formula & space group & system & measured & theory & remark & result \\
\hline
NaNi$_{2}$In$_{2}$ intermetallic & C2/m & on the lattice of SrNi2In2 & - & HSE06 & - & density of states within about 0.2 eV of the Fermi level 0.412 states/eV per atom; shear modulus (Hill average) 19.27 GPa; Young's modulus (Hill average) 48.93 GPa; Poisson's ratio (Hill average) 0.270; longitudinal speed of sound in a polycrystal 3.264 km/s; transverse speed of sound in a polycrystal 1.834 km/s \\
C$_{3}$H$_{6}$N$_{6}$O$_{5}$ & P2$_{1}$/c & at 3 GPa & - & TM & doubtful & hole mass (harmonic mean over directions) 6.325 m_e \\
titanium oxide (TiO$_{2}$) & P6$_{3}$/mmc & at 4 GPa & TiO2 (anatase, I41/amd) at ambient pressure: smallest direct gap 3.5 eV & PBEsol+U & - & calculated smallest direct gap 3.837 eV \\
cesium silver carbide (CsAgC$_{2}$) & P4$_{2}$/mmc & - & - & r2SCAN & - & volume 30 Å³ per atom \\
barium copper telluride (BaCuTe$_{2}$) & P4/nmm & +1% biaxial strain in the (001) plane & - & PBEsol & - & density of states within about 0.2 eV of the Fermi level 0.249 states/eV per atom; energy relative to the unstrained cell 1.812 meV/atom; mean in-plane stress, positive in tension 0.897 GPa \\
rubidium lanthanum vanadium oxide (RbLaV$_{2}$O$_{6}$) & Fm$\bar{3}$m & - & - & r2SCAN & - & volume 11 Å³ per atom \\
RuRh$_{2}$In$_{3}$ intermetallic & I4/mmm & +0.75% biaxial strain in the (001) plane & - & r2SCAN & - & strain normal to the (001) plane -0.754 % \\
Sc$_{2}$Cu$_{2}$Al intermetallic & Immm & - & - & r2SCAN & - & formation energy -0.4 eV per atom \\
ordered Hf$_{0.5}$Zr$_{0.5}$O$_{2}$ & P$\bar{4}$m2 & - & - & AM05 & - & mean electron effective mass 0.82 electron masses \\
TcCuF6 & R-3 & +0.75% biaxial strain in the (0001) plane & - & r2SCAN & - & volume 12 Å³ per atom \\
ordered Cd$_{0.5}$Zn$_{0.5}$SnO$_{2}$ & Imm2 & - & - & rev-vdW-DF2 & - & volume 17 Å³ per atom \\
As$_{2}$Bi$_{4}$Se$_{3}$ & P$\bar{3}$m1 & +1.5% uniaxial strain along [1-100] & - & MACE-MPA-0+D3(BJ) (machine-learned potential) & - & volume 28 Å³ per atom \\